Calculated properties

1. Ba$_4$InNbO$_8$ (space group No. 65), (100) facet, outermost layer 2 O, subsurface Ba$_4$InNbO$_4$: r²SCAN calculated energy gap at the surface 1.92 eV